Calculated properties

Calculations on polar orthorhombic (Pca21) HfO2 with Sr on 6.25% of the cation sites and Nb on 12.5% of the cation sites (stress-free, one quasi-random Hf26Nb4Sr2O64 cell) with r2SCAN+rVV10 yield a volumetric mass density of 9.589 g/cm³ and an effective polar optical phonon frequency of 285 cm⁻¹. Calculations on Re on V's site in VN [P-6m2] with optB86b-vdW on r2SCAN geometries (remark: not checked against measurements) yield a defect formation energy of dissolved Re, chemical potentials fixed by bulk Re and bulk V of 2.10 eV. Calculations on the Sc-vacancy pair (Sc$_{Ga}$–Vac$_{N}$) in wurtzite GaN [P6$_{3}$mc] (charge -1, spin 1, about Cs symmetry, nucleus: N with 4 Ga at 1.92 to 2.00 Å, 3.64 Å from the atom with the most spin, mean of 4 alike) with hybrid DFT (HSE06) (remark: the ground state is unsure) yield a ¹⁴N Fermi contact hyperfine constant of 16.6 MHz, a dipolar hyperfine coupling T of ¹⁴N (A∥ = A$_{iso}$ + 2T) of 1.58 MHz, a ¹⁴N NQCC of -0.18 MHz, an asymmetry parameter η of 0.43, a N↑ − N↓ in the atom's Voronoi cell of 0.072 electrons and a s contribution to the site's PAW-sphere spin magnetisation of 0.011 electrons. With ωB97M-V/C-PCM//B3LYP-D4, we obtain for the oxidation of Si(SiH$_{3}$)$_{3}$-SiH$_{3}$ (a cluster analogue of silicon) at its Si-Si linkage by H$_{2}$O$_{2}$ plus NH$_{3}$ in aqueous media (nonconcerted oxidation, 3 additional explicit H₂O, 1 M preformed etchant complex) (remark: this method missed its lab check; the change with temperature is unreliable) a log10 of the per-bond transition state theory rate in s⁻¹ at 80 °C with 1 M preformed etchant complex of -0.7. Calculations on Al(CH$_{3}$)$_{2}$Cl(ads) → Al(CH$_{3}$)Cl(ads) + CH$_{3}$(ads) on the Al-terminated (110) surface of Al$_{3}$Ti at a N(CH$_{3}$)$_{2}$ precoverage of 3.6 nm⁻² (slab cell with a surface area of 1.4 nm²) with harmonic transition-state theory on RPBE//rev-vdW-DF2 (remark: an adsorbed state may be short-lived; the layer rearranges into a higher form than its reference, and a lower one may exist; no saddle, as the path falls straight to the products; may be too fast, as any rise to the separated fragments isn't counted; the reactant is unbound in this method, so this means little) yield a log10 k$_{fwd}$ (s⁻¹) at 200 °C of -0.5, a log10 k$_{fwd}$ (s⁻¹) at 300 °C of 1.4 and a log10 k$_{fwd}$ (s⁻¹) at 400 °C of 2.7. With RPBE//r2SCAN+rVV10, we obtain for the reaction Al(NMe2)* + F* + HNMe2(g) → Al(NMe2)2* + HF(g) at a top Al atom (originally bonded to 3 F and 3 O) on fluorinated alpha-Al$_{2}$O$_{3}$(0001), 10.2 F/nm² (reconstructed surface, 1.37 nm² cell) (remark: not checked against measurements; the surface has many rebuilt forms, and lower ones may exist) a ligand-uptake reaction energy of 0.95 eV. Calculations on P on O's site in monoclinic ZrO2 [P21/c] (on the 4e site with 3 Zr + 1 O neighbours at a mean 2.21 Å) with hybrid DFT (HSE06) (remark: not checked against measurements) yield a highest stable defect charge state of 7 e. With PBEsol at r2SCAN's lattice, we obtain for Li replacing Zn in InGaZnO$_{4}$ [P2/m] (Ga and Zn ordered in rows, charge -1, Cs symmetry, atom: the defect's Li, with 4 O as neighbours) a largest wavenumber from the one-atom partial Hessian (rest of the lattice frozen) of 427 cm⁻¹. With LAK on r2SCAN geometries, we obtain for an O atom (bonded to 2 In and 2 Zn; to 1 In and 2 Zn without the defect; 3.99 Å from the defect) at an O vacancy holding two H (charge 0; as two H on metals; the missing O was bonded to 1 In and 3 Zn; nearest metals In at 2.0 Å, Zn at 2.1 Å, Zn at 2.1 Å, Zn at 2.3 Å and In at 3.3 Å) in indium zinc oxide (amorphous, 1 In per 3 Zn) (remark: such values missed their lab check; a learned potential made the glass) a ¹⁷O quadrupolar coupling constant C_Q of -1.57 MHz. With rev-vdW-DF2, we obtain for atomic O adsorbed on Ru/Si-terminated CsCl-type RuSi(110) precovered with 6.2 CO per nm² (slab cell with a surface area of 0.97 nm²) a sum of net atomic Bader charges over the adsorbate of -1.50 e, a work function change upon adsorption, ΔΦ of 0.06 eV and a highest-frequency harmonic mode of the adsorbate of 505 cm⁻¹. Calculations on an O atom (bonded to 2 In and 2 Zn at 1.99 to 2.28 Å) in amorphous InGaZnO_x (In/Ga/Zn molar ratio 5/1/3) (non-defective cell, melt-quench realization 5) with LAK on r2SCAN geometries (remark: such values missed their lab check; a learned potential made the glass) yield a ¹⁷O quadrupolar coupling constant C_Q of -1.53 MHz. With r2SCAN molecular dynamics, we obtain for the recoil ejection of OH from the surface of hydroxylated monoclinic HfO2(-111), with 2.3 terminal OH, 2.3 bridging OH and 2.3 H2O per nm² (kick along the outward normal to the group OH as a whole, which has 1 O-Hf bond to the surface and whose O lies 0.56 Å below the highest atom, 1.31 nm² cell at 0 K, one trajectory after a recoil of 8.088 eV) (remark: the fragment may still share charge with the slab where its flight was stopped) a potential energy change ΔV at 5.74 fs along the trajectory of 0.98 eV, a potential energy change ΔV at 11.95 fs along the trajectory of 2.09 eV, a potential energy change ΔV at 17.64 fs along the trajectory of 2.85 eV, a potential energy change ΔV at 25 fs along the trajectory of 3.59 eV, a potential energy change ΔV at 32.88 fs along the trajectory of 4.09 eV and a potential energy change ΔV at 41.33 fs along the trajectory of 4.56 eV.